{"compound": "AlTi3N2 MAX phase", "system": "(10-10) surface, top layer 0.5 Al (out of AlTi), then Ti (out of TiN), N (out of TiN), Al0.5Ti (out of AlTi) and TiN", "method": "r2SCAN meta-GGA", "surface energy [J/m²]": 1.8}
{"compound": "LiYSiO4", "space_group": "No. 14", "system": "(12-1) surface, top layer Li, then O, O, 2 O, 2 O, O, O and LiY2Si2", "method": "r2SCAN meta-GGA", "surface energy [J/m²]": 0.9}
{"compound": "α-cesium pentaborate", "system": "(001) surface, top layer half a plane of O, then 2 O, half a plane of B, B, half a plane of B, half a plane of O and O", "method": "r2SCAN meta-GGA", "surface energy [J/m²]": 0.2}
{"compound": "NiCr2Se4", "space_group": "C2/m", "system": "(100) surface, ending in half a plane of Ni over Se", "method": "r2SCAN meta-GGA", "surface energy [J/m²]": 0.6}
{"compound": "Ba2AgSi3", "space_group": "No. 70", "system": "(011) surface, top layer Ag, then Si", "method": "r2SCAN meta-GGA", "surface energy [J/m²]": 0.6}
{"compound": "AgTaO(SeO3)2", "space_group": "No. 63", "system": "(110) surface, top layer O, then half a plane of Ag, Se and 3 O", "method": "r²SCAN+rVV10", "surface energy [J/m²]": 0.5}
{"compound": "CoNi7Si8", "space_group": "No. 2", "system": "(001) surface, top layer Ni4Si4, then CoNi3Si4", "method": "r2SCAN meta-GGA", "surface energy [J/m²]": 2.0}
{"compound": "antiperovskite Na3OCl", "system": "(210) surface, top layer half a plane of NaCl, then Na2O", "method": "r2SCAN meta-GGA", "surface energy [J/m²]": 0.6}
{"compound": "Mg4In2N", "space_group": "No. 141", "system": "(101) surface, top layer In, then Mg, In and Mg", "method": "r2SCAN meta-GGA", "surface energy [J/m²]": 0.9}
{"compound": "Pd2In", "space_group": "No. 62", "system": "(210) surface, top layer PdIn, then Pd", "method": "r2SCAN meta-GGA", "surface energy [J/m²]": 1.2}
{"compound": "SrPdSi3", "space_group": "No. 107", "system": "(100) surface, top layer SrPdSi3, then SrPdSi3", "method": "r2SCAN meta-GGA", "surface energy [J/m²]": 0.9}
{"compound": "AlZrSbO6", "space_group": "P42nm", "system": "(110) surface, ending in 2 O over O", "method": "r2SCAN meta-GGA", "surface energy [J/m²]": 1.3}
{"compound": "rock salt protactinium nitride", "system": "(110) surface, top layer PaN, then PaN", "method": "r2SCAN meta-GGA", "surface energy [J/m²]": 2.4}
{"compound": "BaHfN2", "space_group": "P4/nmm", "system": "(101) surface, ending in Ba over N", "method": "r2SCAN meta-GGA", "surface energy [J/m²]": 1.2}
{"compound": "SbAsSe3", "space_group": "P21/m", "system": "(113) surface, ending in Se over SbAsSe, Se and Se", "method": "r²SCAN+rVV10", "surface energy [J/m²]": 0.2}
{"compound": "Sr2Sn(Se4)(OH)6·6H2O", "space_group": "No. 2", "system": "(010) surface, top layer H, then half a plane of O and H", "method": "r²SCAN+rVV10", "surface energy [J/m²]": 0.3}
{"compound": "MnInF3", "space_group": "No. 2", "system": "(010) surface, top layer F, then In", "method": "r²SCAN+U+rVV10", "surface energy [J/m²]": 0.4}
{"compound": "Ba2CrNbO6", "space_group": "No. 194", "system": "(10-12) surface, top layer half a plane of O, then Nb", "method": "r²SCAN+U", "surface energy [J/m²]": 1.5}
{"compound": "LaMg2NbN4", "space_group": "No. 31", "system": "(010) surface, top layer Mg2N2, then N", "method": "r2SCAN meta-GGA", "surface energy [J/m²]": 1.1}
{"compound": "Sr3V2H2O5", "space_group": "No. 71", "system": "(001) surface, top layer O, then Sr", "method": "r2SCAN meta-GGA", "surface energy [J/m²]": 0.8}
{"compound": "Tm2Mo3Si4", "space_group": "P21/c", "system": "(010) surface, ending in TmMo over Si", "method": "r2SCAN meta-GGA", "surface energy [J/m²]": 2.2}
{"compound": "Sr2Ta2O7 (strontium pyrotantalate)", "space_group": "No. 63", "system": "(010) surface, top layer Sr, then 2 O", "method": "r2SCAN meta-GGA", "surface energy [J/m²]": 0.6}
{"compound": "SrAgAs", "space_group": "No. 194", "system": "(10-12) surface, top layer AgAs, then 2 Sr", "method": "r2SCAN meta-GGA", "surface energy [J/m²]": 0.8}
{"compound": "L12 ScPt3", "system": "(100) surface, top layer half a plane of Pt, then ScPt", "method": "r2SCAN meta-GGA", "surface energy [J/m²]": 2.3}
{"compound": "NaCl-type lanthanum monoselenide", "system": "(100) surface, top layer LaSe, then LaSe", "method": "r²SCAN+rVV10", "surface energy [J/m²]": 0.7}
{"compound": "Zn2TiO4", "space_group": "P4322", "system": "(100) surface, ending in half a plane of Zn over 2 O", "method": "r2SCAN meta-GGA", "surface energy [J/m²]": 1.3}
{"compound": "Bi3SbSe3", "space_group": "No. 11", "system": "(001) surface, top layer BiSe2, then 2 Bi", "method": "r²SCAN+rVV10", "surface energy [J/m²]": 0.2}
{"compound": "Mg2TaN3", "space_group": "No. 15", "system": "(20-1) surface, top layer Mg2TaN3, then Mg2TaN3", "method": "r2SCAN meta-GGA", "surface energy [J/m²]": 1.1}
{"compound": "Al2(SeO3)3", "space_group": "P63/m", "system": "(11-22) surface, ending in O (out of SeO) over 2 O (out of 3 O), SeO, 2 Al (out of Al2SeO), SeO (out of Al2SeO), O (out of 3 O), Se (out of SeO) and 3 O", "method": "r2SCAN meta-GGA", "surface energy [J/m²]": 0.4}
{"compound": "Th5Bi3", "space_group": "No. 193", "system": "(10-10) surface, top layer Bi, then Th", "method": "r²SCAN+rVV10", "surface energy [J/m²]": 1.1}
{"compound": "Ba2CrO4", "space_group": "No. 14", "system": "(010) surface, top layer half a plane of Ba2O2, then Ba, pattern: 2 of 2 that end so", "method": "r²SCAN+U", "surface energy [J/m²]": 0.7}
{"compound": "PdBe5", "space_group": "No. 216", "system": "(100) surface, top layer half a plane of Be, then 2 Be", "method": "r2SCAN meta-GGA", "surface energy [J/m²]": 2.5}